Formula  Space group  Functional  Result  measured
Ba6AsSe3S2  C2/m  HSE06  highest As on-site moment magnitude within atom-centered spheres 0.58 μB  -
HfPdPtAl  F-43m  r2SCAN  nearest-neighbour bond length d(Hf–Pd) 2.77 angstrom; nearest-neighbour bond length d(Hf–Pt) 2.77 angstrom; nearest-neighbour bond length d(Pd–Al) 2.77 angstrom  -
intermetallic Ca3Zn2Ga3  Cmcm  r2SCAN  formation energy per atom -0.48 eV per atom  -
copper zinc aluminum selenide Cu2ZnAlSe4  I-42m  r2SCAN  zz component of the Se electric-field-gradient tensor in its principal axis system 5.60 ×10²¹ V/m²; η of the EFG at Se 0.17  -
Cu2AlSeS2  Cc  r2SCAN  formation energy per atom -0.68 eV per atom  -
intermetallic Y2Ir2In  Immm  r2SCAN  In 5p electron count per atom (filled states) 2.3; In 5p-band center vs. EF (occupied states) -3.03 eV  -
intermetallic Sr2PaScBi4  P2/m  r2SCAN+rVV10 shifted to the HSE06 gap  n∞ 4.21; optical dielectric constant 17.7; refractive index at 589 nm 3.27; double refraction at long wavelengths 0.556; 589 nm birefringence 0.676; direct-transition absorption onset at α = 1 × 10⁴ cm⁻¹ 0.61 eV  -
intermetallic FeNi3Pd12  P4/mmm  r2SCAN+SOC  MCA constant -0.35 MJ/m³; MAE -0.12 meV per magnetic atom; spin magnetization μ₀M 0.55 T  -
C15H12Br2O  Cc  r2SCAN+rVV10  conduction-band effective mass 3° off the bc-plane normal 1.6 m_0; electron effective mass in a direction tilted 3 degrees from the c axis 15 m_0; electron effective mass along b 17 m_0  -
iron palladium (FePd)  Pmma  r2SCAN  saturation magnetic polarisation Js 1.49 T; spin polarisation at the Fermi level -60 %  FePd (L1_0, P4/mmm): saturation magnetisation 1.382 T (298 K)
Y3MgPt8  R3m  r2SCAN  zz component of the Mg electric-field-gradient tensor in its principal axis system -0.36 ×10²¹ V/m²; η of the EFG at Mg 0.00; size of the Mg NMR quadrupolar coupling CQ 1.72 MHz; frequency of the uppermost Mg NQR line 0.515 MHz  -
Li4Gd3Pb4  Immm  r2SCAN  average net Bader charge per Li atom 0.84 e; average net Bader charge per Gd atom 1.42 e; average net Bader charge per Pb atom -1.90 e  -
intermetallic PtCuGa4  P4/mmm  r2SCAN  size of the Ga NMR quadrupolar coupling CQ 6.99 MHz; frequency of the uppermost Ga NQR line 3.55 MHz  -
LaGaOS2  Pbcm  r2SCAN  shear modulus G 39.7 GPa; tensile modulus 103 GPa; negative ratio of transverse to axial strain 0.30; crystallographic density Dx 5.16 g/cm^3; modulus of hydrostatic compression 84.6 GPa; universal anisotropy index A^U 0.75  -
NbV4W  F-43m  r2SCAN  optical absorption per unit volume of a small spherical particle in water between 400 and 700 nm 9.4 μm²/μm³; optical absorption per unit volume of a small spherical particle in water between 700 and 1350 nm 2.7 μm²/μm³  -
strontium calcium nitride SrCaN  P2_1/m  r2SCAN+rVV10  lightness (L*) 52; CIELAB a* 3; CIE 1976 b* coordinate -6; CIELAB chroma 7  -